{"compound": "Ti5In", "space_group": "Cmmm, #65", "method": "DFT-PBEsol", "enthalpy of formation [eV/atom]": -0.10}
{"compound": "CrCoPt6", "space_group": "P4mm", "system": "+1% biaxial strain in the (001) plane", "method": "r2SCAN+rVV10", "net magnetic moment μ [μB/atom]": 0.00}
{"compound": "Co2Pt7", "space_group": "P-31m", "method": "MACE-MPA-0 (machine-learned potential)", "isotropic shear modulus μ (Hill approximation) [GPa]": 79.42, "isotropic Young's modulus in the Voigt–Reuss–Hill (VRH) scheme [GPa]": 215.7, "elastic tensor component C11 [GPa]": 377.0, "elastic tensor component C12 [GPa]": 206.5, "elastic tensor component C13 [GPa]": 182.6, "elastic tensor component C33 [GPa]": 386.3}
{"compound": "Pd6FeAl2", "space_group": "Fmmm", "method": "OFR2", "net magnetic moment μ [μB/atom]": 0.42}